Compound, Symmetry, Case, Theory, Remark, Result
H2O2 + SiH(SiH3)2(OSiH3) reaction yielding H2O + SiH(SiH3)(OSiH3)2 in water, -, "undissociated solutes at 1 mol L⁻¹ in pure water, no explicit solvent molecules", DLPNO-CCSD(T)/CBS//B3LYP-D4 plus ωB97M-V/SMD solvation, checked against only a few measurements, ΔG at 25 °C -537.2 kJ mol⁻¹
free-standing (112) slab of tetragonal (P42/nmc) ZrO2 with 8 cation layers, -, "Miller indices referred to a 3.6 × 3.6 × 5.2 Å cell, 1 HCl adsorbed per 37 Å² surface cell on each side", r2SCAN+rVV10, not checked against measurements; it may have no barrier to the lower form; sensitive to the arrangement of H; only metastable, "effective coordination number in cation layer 7, counted from the surface with the higher vacuum level 6.0; effective coordination number in cation layer 8, counted from the surface with the higher vacuum level 5.6"
AlCp adsorbed on Al-terminated θ-CuAl2(001) precovered with 10.9 Al per nm², -, slab cell with a surface area of 1.46 nm², r2SCAN+rVV10//rev-vdW-DF2, the same calculation in rev-vdW-DF2 missed its lab check on clean surfaces; it binds differently on the clean surface, adsorption energy relative to that on the clean surface (positive = destabilized) -0.63 eV
zinc-blende GaP, F-43m, "vacant gallium site, charge -1, spin 1, about C3v symmetry, nucleus: P with 4 Ga at 2.36 to 2.37 Å, 3.91 Å from the atom with the most spin, mean of 3 alike", HSE06 hybrid DFT, -, spin density integrated over the atom's Voronoi cell 0.028 electrons; atomic s spin population ρs (PAW sphere) 0.001 electrons; p-orbital spin population in the atom's PAW sphere 0.017 electrons
reaction 4 RhSi(s) + Rh(CH2CHCH2)(CO)2(g) → Rh5Si3(s) + SiO2(s) + 15/4 C(s) + 5/4 CH4(g), -, -, optB88-vdW//rev-vdW-DF2, "this method missed its lab check, putting depositions too far uphill", ZPE-uncorrected reaction energy (electronic energies only) -7.48 eV; Gibbs free energy of reaction at 200 °C and 1 bar partial pressure of each gas -7.03 eV; Gibbs free energy of reaction at 300 °C and 1 bar partial pressure of each gas -6.95 eV; Gibbs free energy of reaction at 400 °C and 1 bar partial pressure of each gas -6.85 eV
"amorphous multicomponent oxide with In, Ga and Zn cations in a mole ratio of 1:3:2", -, "Zn atom (neighbours O at 1.95, 1.97, 1.99 and 2.16 Å; H at 1.75 Å; nearest metal Ga at 2.85 Å; 1.75 Å from the defect) at interstitial H (charge 0; as H on metal; nearest metals Zn at 1.7 Å, Ga at 2.8 Å, Ga at 2.8 Å, Zn at 3.0 Å and Zn at 3.1 Å)", HSE06 on r2SCAN geometries, a learned potential made the glass; the structure isn't a minimum in HSE06; the isotropic part lacks core polarization; this form is never the stable one in HSE06, isotropic HFCC of ⁶⁷Zn -39.7 MHz; ⁶⁷Zn HFC tensor principal value of least magnitude -22.7 MHz; intermediate-magnitude principal component of the zinc-67 hyperfine interaction -38.5 MHz; ⁶⁷Zn hyperfine principal value (largest in magnitude) -57.8 MHz
"vacancy-compensated Ba-doped Pca2₁ Hf0.5Zr0.5O2, Ba on 3.12% of cation sites and vacancies on 1.56% of O sites", -, "(111) film, equibiaxial strain +3%, one SQS realization, cell contents Zr16Hf15BaO63", r2SCAN+rVV10, -, CN_eff(Ba) 7.1; mean interatomic distance from Ba to its bonded neighbors 2.617 Å; CN_eff(Hf) 6.4; mean interatomic distance from Hf to its bonded neighbors 2.137 Å; CN_eff(Zr) 6.3; mean interatomic distance from Zr to its bonded neighbors 2.149 Å
amorphous In-Ga-Zn oxide (In:Ga:Zn = 5:1:3), -, "Zn atom (neighbours O at 1.97, 2.04, 2.06 and 2.25 Å; H at 1.66 Å; nearest metal Zn at 2.98 Å; 1.66 Å from the defect) at interstitial H (charge -1; as H on metal; nearest metals Zn at 1.7 Å, Ga at 1.7 Å, Zn at 2.8 Å, Zn at 2.9 Å and Ga at 3.1 Å)", HSE06 ΔSCF on r2SCAN geometries, "not checked against measurements; a learned potential made the glass; usually not the lowest form at this charge; includes a lasting rearrangement of the glass; without the cell's charged background, about 0.2 eV higher per unit of positive charge", Zn 2p BE shift vs. mean Zn BE of the defect-free film -0.24 eV
"methylated a-SiO2 slab modeling SiOCH, bearing 2.8 Si-CH3 groups and 1.4 OH groups per nm²", -, "reaction O-H* + Ru(EtCp)2 → O-Ru(EtCp)* + EtCpH (Ru(EtCp)2 = bis(ethylcyclopentadienyl)ruthenium) at a full inhibitor layer of tris(dimethylamino)(methyl)silane (bound by SiMe(NMe2)3 + H* → SiC5H15N2* + C2H7N; 0.7 per nm²), in-plane cell area 1.45 nm²", optB88-vdW//r2SCAN+rVV10, not checked against measurements; one patch of a glass that a learned potential made; the slab may have a lower form, "ETS relative to the separated reactants 1.32 eV; barrier height measured from the adsorbed state 2.24 eV; ΔETS, inhibited minus uninhibited surface, each at its best site 0.51 eV; ΔE, separated reactants → adsorbed products 0.53 eV; reaction energy from the separated reactants to the separated products 2.12 eV"
amorphous In-Ga-Zn oxide (In:Ga:Zn = 2:1:1), -, "O atom (bonded to 3 In and 1 Zn; 3.82 Å from the defect) at an O vacancy holding one H (charge +1; as H on metal; the missing O was bonded to 1 In, 1 Ga and 2 Zn; nearest metals In at 1.9 Å, Zn at 2.0 Å, Zn at 2.1 Å, Ga at 2.2 Å and Ga at 3.6 Å)", LAK on r2SCAN geometries, such values missed their lab check; a learned potential made the glass, NQCC C_Q for ¹⁷O -3.25 MHz
N dopant at the O site of amorphous In-Ga-O with cation ratio In:Ga = 1:2, -, "O site originally coordinated by two Ga (1.94, 1.97 Å) and one In (2.19 Å), Fermi level at the CBM, referenced to ½N2 and ½O2", HSE06 hybrid DFT, "a learned potential made the glass; not checked against measurements, and a related check on crystals missed; a single hole may be bound too weakly; one site in one model", "defect formation energy, q = 0 4.74 eV"
silicon at the Σ13 (320)[001] symmetric tilt boundary of face-centered cubic Cu, -, "replacing Cu at the most compressed boundary site, coverage of one solute atom per 0.69 nm²", r2SCAN meta-GGA, this method missed its lab check, impurity segregation energy with respect to the substitutional position in bulk Cu (negative = attractive) -0.31 eV
solid Hf(C12H26N2O2)(OiPr)2 (C12H26N2O2 has SMILES CN(CCN(C)CC(C)(C)[O-])CC(C)(C)[O-]), -, "molecular crystal, space group P-1, Z = 2 in the primitive cell, hypothetical structure based on the Ti analogue", rev-vdW-DF2, -, average Hf–O bond length 2.003 Å; average Hf–N bond length 2.428 Å; smallest intermolecular H–H separation 2.20 Å; minimum intermolecular C–H distance 2.87 Å; smallest intermolecular C–C separation 3.58 Å
gas-phase dissociative ionization e⁻ + Se(OH)(OiPr) → Se(OH) + OiPr⁺ (rearranged) + 2 e⁻, -, -, PBE0-D3(BJ)//ωB97X-D3(BJ), not checked against measurements, thermodynamic threshold energy at 0 K 8.04 eV
an isolated pair of neutral Ar and Ga atoms, -, "lowest electronic state found, relative to the separate atoms", scalar-relativistic ωB97M-V, not checked against measurements, pair interaction energy at an interatomic distance of 3 Å 0.042 eV; pair interaction energy at an interatomic distance of 3.25 Å -0.005 eV
cubic TeZn, -, "chromium at an interstitial site, chemical potentials referenced to the elemental phases", HSE06 hybrid DFT, a lower state may be missing; a hybrid suits this metal reservoir poorly; not checked against measurements, "formation energy ΔEf with the Fermi level at the center of the bandgap 1.35 eV; most stable charge state with the Fermi level at midgap 1 e; formation energy (charge +2, Fermi level at VBM) 0.02 eV; formation energy (charge +1, Fermi level at VBM) 0.18 eV"
a regular O atom near the interface of amorphous Al2O3 on ZnO(11-20), -, "0.5 Å into the amorphous Al2O3 from interface 1, total charge +1, reaction: O-H → H on another O, sought towards the channel's middle", r2SCAN + transition-state theory with a kT/h prefactor, one path at one site in one model; not checked against measurements, "log10 kf (kf in s⁻¹, ZPE-corrected) at 125 °C 9.5; log10 kf (kf in s⁻¹, ZPE-corrected) at 400 °C 11.1"
amorphous InGaZnO4 of low density (5.24 g/cm³), -, "Zn atom (neighbours O at 1.90, 1.92 and 1.93 Å; H at 1.79 Å; nearest metal In at 2.94 Å; 1.79 Å from the defect) at interstitial H (charge -1; as H on metal; nearest metals Zn at 1.8 Å, In at 1.9 Å, In at 2.8 Å, Ga at 2.8 Å and In at 3.1 Å)", HSE06 ΔSCF on r2SCAN geometries, "not checked against measurements; a learned potential made the glass; usually not the lowest form at this charge; without the cell's charged background, about 0.2 eV higher per unit of positive charge", Zn 2p BE shift vs. mean Zn BE of the defect-free film -0.36 eV
wurtzite GaN, P63mc, "Gd on Ga's site, neutral, 1e20 defects/cm³, averaged over directions", PBEsol (partly with r2SCAN force constants) + T-matrix and Boltzmann transport, "the same calculation in r2SCAN missed its lab check; from a small supercell, whose images affect the defect strongly", κph at 300 K for a 20 nm phonon-boundary scattering length 16.3 W/m·K; κph at 300 K for a 100 nm phonon-boundary scattering length 34.8 W/m·K; κph at 300 K for a 1000 nm phonon-boundary scattering length 58.0 W/m·K
amorphous In-Ga-Zn oxide (In:Ga:Zn = 2:3:1), -, "O atom (neighbours Zn at 1.87 Å (which has 3 O), In at 2.15 Å (5 O), In at 2.20 Å (6 O); 2.97 Å from the defect) at an O vacancy holding one H (charge 0; as H on metal; the missing O was bonded to 2 Ga and 1 Zn; nearest metals Zn at 2.1 Å, In at 2.1 Å, In at 2.5 Å, Ga at 3.2 Å and Ga at 3.6 Å)", HSE06 on r2SCAN geometries, a learned potential made the glass; this form is never the stable one in HSE06, s contribution to the local spin moment in the PAW sphere 0.010 electrons; p-orbital spin population in the atom's PAW sphere 0.086 electrons
the reaction AlHI2* → AlI2* + H* on Al/Sc-terminated Al3Sc(111), -, -, rev-vdW-DF2, -, Al-H bond length in the transition state (breaking bond) 2.10 Å; modulus of the imaginary harmonic frequency of the transition structure on a rigid slab 411 cm^-1; total net Bader charge of the adsorbed species in the TS geometry -1.25 e; ΔE_ZPE‡ for the forward reaction -0.07 eV
rutile GeO2, -, "oxygen-site nitrogen, charge-neutral, 1 unpaired spin", HSE06 hybrid DFT, -, distance between N and its 2 nearest Ge neighbours 1.92 Å; force constant k of the N–Ge stretch (2 nearest Ge atoms) 11.5 eV/Å²; interatomic distance r(N–Ge) to the 3rd closest Ge atom 1.93 Å; k_stretch(N–Ge) for the 3rd nearest Ge 9.9 eV/Å²
free-standing wurtzite (P6_3mc) AlN(0001) slab with 7 cation layers, -, "2×2 supercell, 3 OH⁻ adsorbed on the positive surface and as many H⁺ on the negative surface per 33 Å² cell", r2SCAN+rVV10, not checked against measurements; sensitive to the arrangement of H; the k-mesh can miss a band edge, surface ionization energy at the positive end of the polarization 5.37 eV; ionization energy of the negative polar surface 3.49 eV; χ (P⁺ surface) 2.67 eV; electron affinity (EA) on the face with negative polarisation charge 0.79 eV; computed bandgap (counting any surface states) 2.70 eV
Cl substituting for Si at the Σ3 (112)[1-10] symmetric tilt grain boundary in fluorite CoSi2, -, segregant areal density 2.89 nm^-2, PBEsol + Landauer transport, the same calculation in r2SCAN missed its lab check on pure metals' clean boundaries; the solute changed the boundary's structure; may not be converged, added area-specific resistance vs. the undoped boundary 0.080 fΩ m²; AR 1.68 fΩ m²; mean electron reflectivity 57.9 %; Landauer G/A 0.3439 ×10¹⁵ S/m²
the reaction SiHF* → SiH* + F* on Ni/Si-terminated NiSi(111), -, -, rev-vdW-DF2, this method missed its lab check; the surface itself rearranges, forward activation barrier from the adsorbed reactant 0.36 eV
wurtzite OZn, P63mc, zinc-site copper, DD-RSH-CAM, this method missed its lab check on levels, emission linewidth at 300 K for electron capture by the +1 charge state 0.60 eV
amorphous ternary oxide containing indium and gallium in a mole ratio of 1 to 1, -, "O atom (bonded to 2 In and 1 Ga; to 3 In and 1 Ga without the defect; 3.24 Å from the defect) at an O vacancy (charge 0; the missing O was bonded to 2 In and 1 Ga; nearest metals In at 1.6 Å, In at 1.8 Å, Ga at 2.2 Å, Ga at 3.6 Å and Ga at 3.7 Å)", LAK on r2SCAN geometries, such values missed their lab check; a learned potential made the glass, NQCC C_Q for ¹⁷O 3.47 MHz
aluminum–gold neutral-atom pair in isolation, -, "CM-frame energies, classical scattering off the repulsive wall of the lowest electronic state found", scalar-relativistic r2SCAN, not checked against measurements, cross section for momentum transfer at an energy of 100 eV 3.98 Å²; cross section for momentum transfer at an energy of 300 eV 2.47 Å²; cross section for momentum transfer at an energy of 1000 eV 1.28 Å²; cross section for momentum transfer at an energy of 3000 eV 0.645 Å²
*H2O + *I → *HI + *OH on Rh(111), -, -, RPBE//rev-vdW-DF2, -, barrier height from the separately adsorbed reactants 2.09 eV
SiOCH3(ads) on TaSi2(10-12) with Si termination, -, -, rev-vdW-DF2, this method missed its lab check, "formation energy with CH4(g), H2O(g), SiH4(g) and H2(g) as reference species -0.38 eV"
"Y(MeCp)3 adsorbed on hydroxylated α-Al2O3(0001), with 15.3 bridging OH per nm²", -, "molecular adsorption, coverage 0.73 nm⁻²", RPBE-D3//r2SCAN+rVV10, not checked against measurements, adsorption energy (negative if bound) -0.99 eV
Si2N2O, Cmc21, "Cu on Si's site, charge -2, spin 1/2, about C1 symmetry, nucleus: N with 2 Si at 1.65 Å and 1 Cu at 1.89 Å, 1.89 Å from the atom with the most spin", r2SCAN on HSE06 geometries, in a test radical the isotropic part was over 25% off the all-electron value, a_iso(¹⁴N) 10.6 MHz; dipolar hyperfine coupling T of ¹⁴N (A∥ = A_iso + 2T) 4.93 MHz